Crystal  Symmetry  Case  Method  Remark  γ_surf [J/m^2]
CuAcTeO₆ (11-20)  P312, no. 149  5.2 Å film  MACE-MPA-0 (machine-learned potential)  -  0.8
Au₅Pt₄ (110)  I4/mmm, no. 139  6.0 Å film  DFT (r2SCAN)  -  1.8
Sn₂Pd₄La (101)  I4/mcm, no. 140  11.7 Å film  DFT (PBEsol)  -  1.3
SrNi2Si2  I4/mmm  (101) surface, 3.7 Å film  DFT (PBEsol)  -  1.4
Zn₂Ag₃La (10-10)  P6₃/mmc, no. 194  11.8 Å film  PET-OMAD-S (machine-learned potential)  -  0.9
PdNbTiHf (110)  P4mm, no. 99  11.5 Å film  r2SCAN+D3(BJ)-ATM  -  2.3
BaSiF6  Fm-3m  (110) surface, 6.0 Å film  DFT (r2SCAN)  -  0.5
Ta₈Ti (100)  I4/mmm, no. 139  9.8 Å film  PET-OMat-S (machine-learned potential)  -  2.4
CuCsF₃ (100)  I4/mcm, no. 140  12.9 Å film  rev-vdW-DF2  doubtful: it includes the strain energy of another functional's geometry  0.4
Nb₃Ti₃GeSi₂ (10-10)  P-62m, no. 189  11.8 Å film  SG4  doubtful: it includes the strain energy of another functional's geometry  2.8
AlCu₂Zr₅ (100)  I4/mmm, no. 139  10.7 Å film  hybrid DFT (HSE06)  doubtful: it includes the strain energy of another functional's geometry  1.7
ZrHf₃CN₂ (11-20)  R3m, no. 160  8.0 Å film  MACE-MPA-0 (machine-learned potential)  -  2.2
Zr2MoB6  P6/mmm  (10-10) surface, 4.6 Å film  DFT (r2SCAN)  -  2.8
rock salt silver fluoride (001)  Fm-3m, no. 225  7.3 Å film  rev-vdW-DF2  doubtful: it includes the strain energy of another functional's geometry  0.4
Ti₅Te (100)  Cmmm, no. 65  8.1 Å film  DFT (LDA)  doubtful: it includes the strain energy of another functional's geometry  1.7
SnAg₅ (100)  Cmmm, no. 65  8.4 Å film  DFT (r2SCAN)  -  0.9